Simulation summary

Formula; Case; Theory; Remark; Result
slab model of the orthorhombic Pca21 ZrO₂ (011) surface (free-standing, 8 cation layers); polar axis c, with 3 × (O replaced by NH) on each face per 38 Å² cell; r²SCAN+rVV10; "not checked against measurements; it may have no barrier to the lower form; only metastable"; "mean bond length of NH bound to 3 cations (at the polarization's positive face) 2.26 Å; mean Bader charge of NH bound to 3 cations (at the polarization's positive face) -1.22 e; mean bond length of NH2 bound to 2 cations (at the polarization's positive face) 2.38 Å; mean Bader charge of NH2 bound to 2 cations (at the polarization's positive face) -0.67 e; mean bond length of O bound to 3 cations (at the polarization's positive face) 2.15 Å; mean Bader charge of O bound to 3 cations (at the polarization's positive face) -1.35 e"
slab model of the orthorhombic Pca21 Hf₀.₅Zr₀.₅O₂ (011) surface (free-standing, 8 cation layers); polar axis c, Hf and Zr in alternate planes, with 1 × (O replaced by NH) on each face per 37 Å² cell, faces named by its polarization as cut; r²SCAN+rVV10; "not checked against measurements; the film left that phase as it relaxed, and what it became depends on the search"; "mean bond length of NH bound to 3 cations (at the polarization's negative face) 2.27 Å; mean Bader charge of NH bound to 3 cations (at the polarization's negative face) -1.20 e; mean bond length of O bound to 3 cations (at the polarization's negative face) 2.13 Å; mean Bader charge of O bound to 3 cations (at the polarization's negative face) -1.32 e"
slab model of the orthorhombic Pca21 HfO₂ (101) surface (free-standing, 8 cation layers); polar axis c, with 1 × (O replaced by NH) on each face per 36 Å² cell; r²SCAN+rVV10; "not checked against measurements; it may have no barrier to the lower form; only metastable"; "mean bond length of NH bound to 3 cations (at the polarization's positive face) 2.26 Å; mean Bader charge of NH bound to 3 cations (at the polarization's positive face) -1.19 e; mean bond length of O bound to 2 cations (at the polarization's positive face) 1.99 Å; mean Bader charge of O bound to 2 cations (at the polarization's positive face) -1.26 e; mean bond length of O bound to 3 cations (at the polarization's positive face) 2.12 Å; mean Bader charge of O bound to 3 cations (at the polarization's positive face) -1.32 e"